Calculated properties

[r2SCAN+rVV10] OH-covered monoclinic HfO₂(-111) (2.3 terminal OH nm⁻², 2.3 bridging OH nm⁻²), loss peak (mostly the O-H stretch of OH bonded to Hf) in the infrared difference spectrum (after less before, reacting groups only, field normal to the surface, 20 cm-1 line width) of the step O-H* + AlMe3 → O-AlMe2* + CH4, 1.3 nm² per periodic cell (remark: such values missed their lab check in r2SCAN+rVV10; the product may have lower forms): harmonic frequency = 3809 cm^-1
[PBEsol + non-self-consistent spin-orbit coupling on rescaled r2SCAN geometries] iridium (Ir) in No. 225, free-standing 5.12 nm thick (111) film, 23-atomic-layer film with current flowing along [10-1] at 300 K (remark: not checked against measurements): ballistic conductance per unit width at E − EF = -0.2 eV = 111 G₀/nm, ballistic conductance per unit width at E − EF = -0.1 eV = 109 G₀/nm, ballistic conductance per unit width at E − EF = +0.1 eV = 108 G₀/nm, ballistic conductance per unit width at E − EF = +0.2 eV = 110 G₀/nm
[r2SCAN with a full core hole] amorphous In-Ga oxide (In:Ga = 1:5), O atom (neighbours Ga at 1.90 Å (which has 4 O), Ga at 1.93 Å (4 O), Ga at 1.97 Å (4 O); 1.5 Å from the defect) at an O vacancy (charge +2; the missing O was bonded to 3 Ga; nearest metals Ga at 1.4 Å, Ga at 2.2 Å, Ga at 2.4 Å, Ga at 3.4 Å and Ga at 3.5 Å), 1 eV broadening, energy scale calibrated to ZnO's measured peak (remark: such values missed their lab check; a learned potential made the glass; the structure isn't a minimum in HSE06; includes a lasting rearrangement of the glass): O K-edge absorption threshold (taken at a cross-section of 0.25 Mb) = 532.72 eV, absorption-weighted mean photon energy ⟨E⟩ at the O K edge from 528 to 548 eV = 538.47 eV, X-ray absorption peak energy Ep (O K edge, 1st of 3 peaks) = 535.2 eV, energy of the 2nd of 3 maxima in the oxygen K-edge X-ray absorption spectrum = 537.5 eV, photon energy at the 3rd of 3 O K-edge absorption maxima = 546.0 eV
[HSE06 on r2SCAN geometries] amorphous ternary oxide containing gallium and zinc in a mole ratio of 5 to 1, Ga atom (bonded to 4 O at 1.81 to 1.85 Å) (the 2nd highest in coupling of 3 such), pristine structure from quench run 6 (remark: such values missed their lab check; a learned potential made the glass): C_Q(⁷¹Ga) = -7.7 MHz
[DFT (r2SCAN)] amorphous Ga-Zn oxide (Ga:Zn = 1:2), Zn atom (bonded to 4 O; 3.89 Å from the defect) at an O vacancy (charge 0; the missing O was bonded to 1 Ga and 2 Zn; nearest metals Zn at 1.6 Å, Zn at 1.6 Å, Ga at 1.6 Å, Zn at 3.3 Å and Zn at 3.4 Å) (remark: not checked against measurements; a learned potential made the glass; with the core hole its sign may differ): Zn 1s BE shift (initial state only) vs. mean Zn BE of the defect-free film = -0.46 eV, initial-state ΔBE(Zn 1s) vs. the same atom without the defect = 0.10 eV
[optB88-vdW//rev-vdW-DF2] splitting of Si₃H₈* into SiH₃SiH₂* and SiH₃* on the silicon-terminated (10-12) face of NbSi₂ already carrying 5.2 adsorbed iodine atoms per square nanometer, slab cell with a surface area of 1.53 nm² (remark: not checked against measurements; an adsorbed state may be short-lived; the layer rearranges into a higher form than its reference, and a lower one may exist): reaction energy with each species adsorbed separately = -0.94 eV
[HISS] a Si vacancy near the interface of Si3N4 on Si(111), 4.6 Å into the Si from interface 1, at a site bonded to 4 Si (remark: one site in one model; one charge is only metastable; a nearby site is lower; a lower state of another sort isn't counted; not converged with the cell's size; the same calculation in HSE06 missed its lab check): energy of the -1/-2 charge transition level above the valence-band maximum of silicon = 1.66 eV
[hybrid DFT (HSE06)] O vacancy with 2 H atoms added near the interface of a HfO₂/SiO₂ gate stack on Si₀.₇₅Ge₀.₂₅(001) strained to Si, a-SiO₂ region, distance d = 2.8 Å from interface 1, SiO₂ on the top Si₀.₇₅Ge₀.₂₅(001) face (remark: one site in one model; not checked against measurements): E_pass (vs. H₂ molecules, EF at Si₀.₇₅Ge₀.₂₅ midgap, exothermic if negative) = -2.35 eV
[r2SCAN+rVV10] shorted FeCAP made of (001)-oriented Pca21 Hf₀.₅Zr₀.₅O₂ and (111)-oriented, nitrogen-terminated TiN electrodes, 8-cation-layer single-domain film, chemically ordered alloy, rock-salt TiN electrodes strained to match it, abrupt interfaces, polarization relative to cubic fluorite, O-enriched top interface (1/2 atom added per outermost cation), polarized toward the bottom electrode (remark: not checked against measurements; an electrode reconstructed): polarization along the film normal for the mid-film structure at zero electric field, with respect to cubic fluorite = 65.0 μC/cm², dielectric displacement at the film centre = 68.2 μC/cm², out-of-plane strain εzz in the middle of the film (vs. bulk at the same in-plane lattice constants) = -0.6 %
[DFT (r2SCAN)] Mo₃Al in No. 223, Cr₃Si-type, (001)[010] shear, other stress components relaxed: strain along the plane normal under 1.4% shear = 0.0 %, strain along the plane normal under 3.5% shear = 0.0 %, strain along the plane normal under 7% shear = 0.2 %, strain along the plane normal under 10.5% shear = 0.4 %, strain along the plane normal under 14% shear = 0.6 %, strain along the plane normal under 17.5% shear = 1.0 %
[harmonic transition-state theory on optB88-vdW//rev-vdW-DF2] Rh(c-C(CHCH₃)CHCHCHCH)* → Rh* + c-C(CHCH₃)CHCHCHCH* on Rh(100) (remark: the same calculation in rev-vdW-DF2 missed its lab check on barriers; DFT didn't follow the whole path): 300 °C reverse rate constant per site at unit coverages, log10(k/s⁻¹) = 6.2
[DD-RSH-CAM] indium gallium zinc oxide (ZnInGaO₄) in No. 160, substitutional cadmium on the gallium site: displacement of Cd from the lattice site in charge state +1 = 0.12 Å
[hybrid DFT (HSE06)] aluminum nitride (AlN), substitutional carbon on the nitrogen site next to substitutional germanium on the aluminum site, charge -1, spin 1/2, about Cs symmetry, nucleus: N with 3 Al at 1.85 to 1.87 Å and 1 Ge at 2.02 Å, 2.02 Å from the atom with the most spin, mean of 2 alike (remark: this charge is never the stable one): integrated p spin density inside the atomic PAW sphere = 0.081 electrons
[rev-vdW-DF2 on r2SCAN+rVV10 geometries] one Hf atom on a free-standing octahedral (1T) HfSe₂ monolayer missing one Se atom from the upper face and a nearest Se atom from the lower face (remark: the same calculation in r2SCAN+rVV10 missed its lab check; the empty opening is metastable): E_ads at the most favorable site, referenced to the isolated atom, positive for binding = 5.05 eV, saddle-point energy for permeation relative to the free atom = -3.90 eV, relative energy of the deepest site (zero: adatom on pristine sheet) = -0.37 eV, transition-state energy for passing through the sheet, relative to an adatom on the pristine sheet = 0.78 eV
[harmonic transition-state theory on rev-vdW-DF2] the reaction CHCCHCHC* → CCHCHC* + CH* on Pt(111) (remark: this method missed its lab check on barriers; the saddle has no imaginary mode on a rigid slab): log10 of the forward rate constant in s⁻¹ at 200 °C = -0.6, log10 of the forward rate constant in s⁻¹ at 300 °C = 1.8, log10 of the forward rate constant in s⁻¹ at 400 °C = 3.5, 300 °C reverse rate constant per site at unit coverages, log10(k/s⁻¹) = -1.2
[HSE06 on r2SCAN geometries] amorphous 2:3:1 indium-gallium-zinc oxide, O atom (bonded to 2 Ga and 1 Zn; 2.99 Å from the defect) at an O vacancy holding one H (charge +1; as H on metal; the missing O was bonded to 3 In; nearest metals In at 2.0 Å, In at 2.1 Å, In at 2.4 Å, Ga at 3.1 Å and Zn at 3.3 Å) (remark: such values missed their lab check; a learned potential made the glass): ¹⁷O quadrupole coupling C_Q (eQV_zz/h) = 5.98 MHz